Calculations on orthorhombic Pb3SnIn2Fe6 (Imm2) with GGA-PBEsol (remark: not the ground state) yield a net spin moment of 0.95 Bohr magnetons per atom.
With GGA-PBEsol, we obtain for a (10-10)-oriented surface of trigonal CoScCs2Br6 (P-3m1) (thickness t = 6.6 Å) a net spin moment of 0.20 Bohr magnetons per atom.
With optPBE-vdW, we obtain for the (100) surface of Mg2MnSe3 (Imm2) (4.2 Å film) (remark: not the ground state) a net spin moment of 0.83 Bohr magnetons per atom.
With GGA-PBEsol, we obtain for a (101)-oriented surface of tetragonal CoRh4Ir5 (P4/mmm) (thickness t = 10.6 Å) a net spin moment of 0.14 Bohr magnetons per atom.
With r²SCAN, we obtain for orthorhombic WV2MnO8 (Cmmm) a net spin moment of 0.58 Bohr magnetons per atom.
With r²SCAN, we obtain for orthorhombic NiMnCu4Ge2S8 (Amm2) a net spin moment of 0.39 Bohr magnetons per atom.
Calculations on a (010)-oriented film of VTiO4 (film thickness ca. 8 Å, Miller indices {100} referred to the underlying tetragonal lattice) with HSE yield a net spin moment of 0.17 Bohr magnetons per atom.
Calculations on a (001)-oriented surface of tetragonal Zn2Fe (I4_1/amd) (thickness t = 16.3 Å) with GGA-PBEsol yield a net spin moment of 0.71 Bohr magnetons per atom.
With GGA-PBEsol, we obtain for a (101)-oriented surface of tetragonal CuSO4 (P-42c) (thickness t = 7.9 Å) (remark: doubtful) a net spin moment of 0.17 Bohr magnetons per atom.
With HSE12s, we obtain for a (11-20)-oriented surface of hexagonal FeVSb (P6_3/mmc) (thickness t = 8.7 Å) a net spin moment of 1.47 Bohr magnetons per atom.
Calculations on a (010)-oriented surface of monoclinic FeTi5N6 (C2/m) (thickness t = 4.5 Å) with HSE (remark: not the ground state) yield a net spin moment of 0.32 Bohr magnetons per atom.
With LDA, we obtain for a (110)-oriented surface of tetragonal ZnFeTi4 (P4/mmm) (thickness t = 4.2 Å) a net spin moment of 0.20 Bohr magnetons per atom.
With N12, we obtain for an isolated sheet of monoclinic Co2TeO3Cl2 (P2_1/m) (number of layers: 1) a net spin moment of 0.75 Bohr magnetons per atom.
Calculations on a (110)-oriented surface of cubic Co2CrGe (Fm-3m) (thickness t = 4.0 Å) with BEEF-vdW yield a net spin moment of 0.57 Bohr magnetons per atom.
With HISS, we obtain for hexagonal CoFeSi (P-62m) a net spin moment of 1.16 Bohr magnetons per atom.
Calculations on hexagonal Bi2FeTi3Sc3 (P-62m) with GGA-PBEsol yield a net spin moment of 0.24 Bohr magnetons per atom.